Computed values

formula, space group, functional, result
RbBeSnCl5, C2/c, r²SCAN+rVV10, Be–Cl nearest-neighbor distance 2.03 Å; Sn–Cl nearest-neighbor distance 2.68 Å; Rb–Cl nearest-neighbor distance 3.10 Å
Mg3Pd4Zn4, I4/mmm, r2SCAN, reflectivity for light of wavelength 450 nm 51 %; reflectivity for light of wavelength 550 nm 66 %; reflectivity for light of wavelength 633 nm 80 %; reflectivity for light of wavelength 650 nm 82 %
CeTm3S6, P2_1/m, r2SCAN, average Bader charge of Ce 1.90 e; average Bader charge of Tm 1.99 e; average Bader charge of S -1.31 e
BaSrMnSe3, Cmcm, r²SCAN+rVV10, m_e*[100] 0.42 m₀; electron effective mass along the b axis 0.68 m₀; electron effective mass along [001] 0.80 m₀
Ag3ReCl7, Cm, r²SCAN+rVV10, E_hull 55 meV per atom; cohesion energy 3.17 eV atom⁻¹; calculated density 4.78 g cm⁻³; formation energy with SOC -0.735 eV atom⁻¹
GdCuSi, P63/mmc, r2SCAN, product of resistivity and electron mean free path along the least favourable axis 32.9 ×10⁻¹⁶ Ω m²; spin polarization P of the electric current 35 %
K2CdI2F2, I4/mmm, r²SCAN+rVV10, Cd–F nearest-neighbor distance 2.32 Å; Cd–I nearest-neighbor distance 2.85 Å; K–F nearest-neighbor distance 2.91 Å
ScAg3Al2, P6_3/mmc, r2SCAN, reflectivity for light of wavelength 450 nm 54 %; reflectivity for light of wavelength 550 nm 51 %; reflectivity for light of wavelength 633 nm 54 %; reflectivity for light of wavelength 650 nm 55 %